DFT results

NaMn2InS4 (I-42m, tetragonal) | optB88-vdW | cell volume per atom 23.7 Å3/atom